At the DFT (r2SCAN) level, Ca5Au2(001) surface (space group C2/c) (CaAu-terminated, with Ca beneath) shows an outer atoms move out from slab middle (Au) of -0.29 Å and an outer atoms move out from slab middle (Ca) of -0.08 Å. According to DFT (r2SCAN), BaC2O4(012) surface (space group P-1) (terminated by 2 O, with O beneath) has an outer atoms move out from slab middle (O) of -0.11 Å. At the DFT (r2SCAN) level, PtTi4S8(31-2) surface (space group C2/m) (terminated by a half-occupied layer of Pt, with 2 S beneath) shows an outer atoms move out from slab middle (Pt) of -0.40 Å. At the DFT (r2SCAN) level, low cordierite Mg2Al4Si5O18(111) surface (terminated by a half-occupied layer of O, with MgO beneath) shows an outer atoms move out from slab middle (O) of -0.05 Å. At the DFT (r2SCAN) level, VSn2(010) surface (space group Fddd) (Sn-terminated, with V2Sn2 beneath) shows an outer atoms move out from slab middle (Sn) of -0.16 Å. At the r²SCAN+rVV10 level, NaGaBr4(010) surface (space group Pnma) (terminated by a half-occupied layer of Br, with NaGaBr2 beneath) shows an outer atoms move out from slab middle (Br) of -0.18 Å. According to DFT (r2SCAN), IrGe(001) surface (space group Pnma) (Ge-terminated, with Ir beneath) has an outer atoms move out from slab middle (Ge) of -0.23 Å. At the DFT (r2SCAN) level, BaCF(001) surface (space group C2/m) (F-terminated, with Ba beneath) shows an outer atoms move out from slab middle (F) of -0.11 Å. At the DFT (r2SCAN) level, Ti6C3N2(001) surface (space group C2/m) (terminated by a half-occupied layer of N, with 3 Ti beneath) shows an outer atoms move out from slab middle (N) of -0.22 Å. At the r²SCAN+rVV10 level, the (001) surface of ScSbS3 (space group P21/m) (ending in 2 S over Sb) shows an outer atoms move out from slab middle (S) of 0.01 Å. According to DFT (r2SCAN), the (100) surface of clinosafflorite (CoAs2) (As-terminated, with Co beneath) has an outer atoms move out from slab middle (As) of -0.15 Å. According to DFT (r2SCAN), Ca13Al14(10-1) surface (space group C2/m) (terminated by 2 Ca, with Ca beneath) has an outer atoms move out from slab middle (Ca) of -0.34 Å.